Computed values

* Th4GeTeSe2 in P4/mmm: r2SCAN+rVV10 second-highest principal plasma energy divided by the highest 1, fraction of incident solar radiation absorbed by a flat surface 43 %, T_vis (daylight, 10 nm thick film) 55 %, localised surface plasmon Q factor (−ε1/ε2) for 633 nm light 0.32, reflectance R at λ = 633 nm 42 %, reflectance difference between polarizations at 633 nm 0 points